| compound | case | method | remark | average change in zinc 2p binding energy from its perfect-crystal value for 3 atoms 2.5 Å from the defect center (initial-state approximation) [eV] | average change in sulfur 2p binding energy from its perfect-crystal value for 3 atoms 2.8 Å from the defect center (initial-state approximation) [eV] | average change in sulfur 2p binding energy from its perfect-crystal value for 6 atoms 3.8 Å from the defect center (initial-state approximation) [eV] | average change in zinc 2p binding energy from its perfect-crystal value for 6 atoms 3.9 Å from the defect center (initial-state approximation) [eV] |
|---|---|---|---|---|---|---|---|
| zinc-blende ZnS | Zn vacancy defect neighboring a S vacancy defect (Vac_Zn–Vac_S), q = -2 | r²SCAN | such values missed their lab check, which had only other elements | -0.55 | -1.61 | -0.72 | -0.91 |